{"formula": "In2LaRh", "sg": "Cmcm", "case": "r²SCAN geometry, a < c < b setting", "xc": "LAK + Boltzmann transport with a constant mean free path", "remark": "the same calculation in r2SCAN missed its lab check", "ordinary low-field Hall coefficient RH for B ∥ a at 295 K (negative for electrons) [×10⁻¹⁰ m³/C]": -2.75, "ordinary Hall effect (OHE) coefficient in a weak b-axis magnetic field at 295 K (negative for electrons) [×10⁻¹⁰ m³/C]": 4.93, "low-field ordinary RH (295 K, H ∥ c) [×10⁻¹⁰ m³/C]": 1.90, "directionally averaged low-field Hall coefficient R0 at T = 295 K [×10⁻¹⁰ m³/C]": 1.36}
{"formula": "tungstenite (tungsten disulfide)", "sg": "P6_3/mmc", "case": "N interstitial (N(i))", "xc": "DD-RSH-CAM", "remark": "a lower state may be missing; this method missed its lab check on levels", "ZPL position for electron capture by a center of charge 0 [eV]": 0.93, "reorganisation energy λ for electron capture by a centre of charge 0 [eV]": 0.14, "average phonon energy for electron capture in charge state 0 [meV]": 43, "Huang–Rhys factor (lower bound) for electron capture in the 0 charge state": 3.2, "classical nonradiative multiphonon (NMP) barrier for electron capture in charge state 0 [eV]": 1.14, "luminescence peak if a centre of charge 0 captures an electron radiatively [eV]": 0.79}